{"compound": "bare tungsten(110)", "system": "bis(diethylamino)silane adsorbed on a full inhibitor layer of aniline (bound by aniline → C6H6N* + ½ H2; 2.0 per nm²), 1.48 nm² cell", "method": "r2SCAN+rVV10", "d_min(H_molecule–W_surface) [Å]": 1.83, "d_min(Si_molecule–W_surface) [Å]": 2.60, "precursor Si height relative to the top of the undisturbed layer (highest heavy atom) [Å]": -0.1, "net Bader charge of the adsorbed molecule [e]": -0.63}
{"compound": "the reaction Co(acac)2* → Co(CH3C(O)CHC(CH2)O)(acac)* + H* on Si-terminated CoSi2(111)", "system": "acac: acetylacetonate", "method": "rev-vdW-DF2", "remark": "this method puts whole depositions too far uphill", "energy of reaction with all species adsorbed separately [eV]": -0.42}
{"compound": "Pca2₁ HfO2 with 6.25% Si on the cation sites", "system": "stress-free, one quasi-random Hf30Si2O64 cell, uniform polarization reversal with the polar and spacer layers swapping roles", "method": "DFT-PBEsol", "remark": "the same calculation in r2SCAN+rVV10 missed its lab check; real films switch at far lower fields", "intrinsic switching field from the maximum slope of the energy path, forward [MV/cm]": 8.9, "backward intrinsic coercive field (maximum-slope estimate from the switching path) [MV/cm]": 7.8}
{"compound": "4H-silicon carbide", "system": "O_C–H_i center, 4H polytype, charge 0, spin 1/2, on the quasi-cubic site of C, about C1 symmetry, nucleus: C with 4 Si at 1.88 to 1.89 Å, 4.66 Å from the atom with the most spin", "method": "DFT-HSE06", "remark": "this charge is never the stable one; rough, as it's sensitive to the k-mesh", "¹³C hyperfine tensor eigenvalue with the smallest absolute value [MHz]": 14.6, "¹³C hyperfine principal value A_2 (intermediate in magnitude) [MHz]": 14.7, "A(¹³C) principal value (largest in magnitude) [MHz]": 18.8, "core contribution to A_iso(¹³C) [MHz]": -0.97}